| crystal | space group | theory | result |
|---|---|---|---|
| Y2Pt4MgGa | P-3m1 | PET-OMat-S (machine-learned potential) | arithmetic mean of the Voigt and Reuss shear moduli 43.36 GPa; polycrystalline Young's modulus (Hill) 115.5 GPa; C11 178.3 GPa; C12 98.51 GPa; C13 78.06 GPa; C33 171.0 GPa |
| Pd2SrB2 | Fddd, No. 70 | PET-OMat-S (machine-learned potential) | arithmetic mean of the Voigt and Reuss shear moduli 28.53 GPa; polycrystalline Young's modulus (Hill) 79.18 GPa; Poisson's ratio from the Hill-averaged bulk and shear moduli 0.388; longitudinal sound speed in the polycrystalline material 4.867 km s⁻¹; polycrystalline transverse sound velocity 2.086 km s⁻¹; Debye temperature from elastic wave velocities 276.7 K |